Simulation summary

A (0 1 0) slab of SnGe2N4 in P2_1/m (6.4 Å thick film) was studied in r²SCAN, where its CBM depth below vacuum equals 5.27 eV.
Within DFT-LDA, the (100) surface of MgZnF4 in P-421m (9.5 Å film) is found to have a CBM depth below vacuum of 5.06 eV.
A (11-20) slab of HfSiC2 in R3m (11.5 Å thick film) was studied in GGA-PBEsol, where its CBM depth below vacuum equals 3.17 eV.
Within DFT-LDA, a (0 1 0) slab of baddeleyite-type HfO2 (10.4 Å thick film) is found to have a CBM depth below vacuum of 2.14 eV. Experimentally, HfO2 (phase not stated) has an electron affinity of 2.5 eV.
A (1 1 0) slab of zinc-blende BAs (13.5 Å thick film) was studied in PBE0@PBE, where its CBM depth below vacuum equals 4.07 eV.
The (11-20) surface of Li2Zn2PAs in R3m (8.3 Å film) was studied in DFT-LDA, where its CBM depth below vacuum equals 3.05 eV.
The (010) surface of Ti2SnGeO8 in Immm (9.8 Å film) was studied in PBE0, where its CBM depth below vacuum equals 5.62 eV.
Within HSEsol, a (110) film of CdGeAs2 (about 8 Å thick (on the ordered crystal's own axes)) is found to have a CBM depth below vacuum of 4.29 eV.